* AsLa3N [Pnma]: DFT (r2SCAN) (remark: the magnetic order is undecided) magnetic moment per atom 0.21 μ_B/atom
* Na2O [Fm-3m]: DFT (r2SCAN) E_f -1.38 eV/atom; vs lab value: formation enthalpy -99.4 kcal/mol (anti-fluorite, 298 K)